Within r²SCAN, orthorhombic HfGe (space group Cmcm, orthorhombic) is found to have a density of 11.54 g/cm³, an energy above competing phases of 23 meV/atom, a cohesive energy of 5.83 eV/atom and a states at Fermi level of 0.30 per eV per atom.
Within r²SCAN+rVV10, trigonal SnAu3KSi2Te6(11-20) (space group P312, trigonal) is found to have a surface energy of 0.33 J/m².
Within r²SCAN, tetragonal In2PdNiTi2Li2 (space group P-4m2, tetragonal) is found to have a density of 6.93 g/cm³, an energy above competing phases of 31 meV/atom and a cohesive energy of 3.69 eV/atom.
Within Boltzmann equation in r²SCAN, Ca7Pb6La2Ge6Si3O34 (space group P-6) (temperature: 300) is found to have a mean lattice thermal conductivity at 300 K by the Boltzmann equation in r2SCAN of 1.06 W/(m K), a lattice thermal conductivity in its worst direction at 300 K by the Boltzmann equation in r2SCAN of 0.97 W/(m K), a ratio of the best direction's lattice thermal conductivity to the worst's at 300 K by the Boltzmann equation in r2SCAN of 1.30, a mean width of the phonons, as a share of their frequency, in r2SCAN at 300 K of 3.6 % and a share of the lattice thermal conductivity that is tunnelling between modes at 300 K by the Boltzmann equation in r2SCAN of 39.63 %.
Within HSE, rhombohedral V3Sr2Ba2TlO12 (space group R-3m, rhombohedral) is found to have a theoretical least direct gap of 4.87 eV and a theoretical band gap with spin-orbit coupling of 4.59 eV.
monoclinic SnZnCu2O4 (space group C2/m, monoclinic) was studied in HSE, where its volume equals 12.5 Å³ per atom.
cubic Pt3Hf3Sb4 (space group I-43d, cubic) was studied in HSE, where its theoretical band gap equals 1.16 eV.
Within r²SCAN+rVV10, the (101) surface of Cu2Be13Te14 (space group P2221) is found to have a surface energy of 0.58 J/m².